Calculated properties

In the lab, Nb2O5 (C2/c) shows a density of 5.29 g/cm³ (B, X-ray). In the lab, Nb2O5 (phase not stated) shows a cohesive energy of 6.85 eV per atom (atomization enthalpy at 298 K, from measured heats, thermochemical cycle). At the r2SCAN meta-GGA level, Nb₂O₅ [C2/c, #15] shows a density of 4.51 g/cc, a decomposition energy ΔEd (compound minus competing phases) of 6 meV per atom and a crystal binding energy relative to isolated atoms of 6.75 eV atom⁻¹.
According to r2SCAN meta-GGA, TiNbAl2 [Amm2] has a density of 4.89 g/cc, a decomposition energy ΔEd (compound minus competing phases) of 77 meV per atom, a crystal binding energy relative to isolated atoms of 4.94 eV atom⁻¹ and a N(EF) of 0.48 per eV per atom.
According to r2SCAN+rVV10, PtTe8 [C2/m] has a density of 7.22 g/cc, a decomposition energy ΔEd (compound minus competing phases) of 35 meV per atom and a crystal binding energy relative to isolated atoms of 3.01 eV atom⁻¹.
In experiments on HfTiO4 (Pbcn), the density is 7.21 g/cm³. At the r2SCAN meta-GGA level, HfTiO4 [P-1] shows a density of 7.40 g/cc, a decomposition energy ΔEd (compound minus competing phases) of 16 meV per atom and a crystal binding energy relative to isolated atoms of 7.28 eV atom⁻¹.